Simulation summary

a freestanding HfO<sub>2</sub> membrane with (101) faces and 6 cation layers, derived from the tetragonal P42/nmc polymorph (indexed on a 3.6 × 3.6 × 5.2 Å cell, bare, doped with 1 Mg for Hf and 1 O vacancy per 45 Å² cell, dopants in the outermost cation layer) was studied in r²SCAN+rVV10 (remark: not checked against measurements; includes the doped film's leaving its phase), where its mean effective coordination number of Mg equals 4.5, its mean bond length of Mg equals 2.109 Å, its mean Bader charge of Mg equals 1.72 e, its shortest distance from Mg to O vacancy equals 3.82 Å and its mean change in the bond vectors far from the dopants equals 0.49 Å.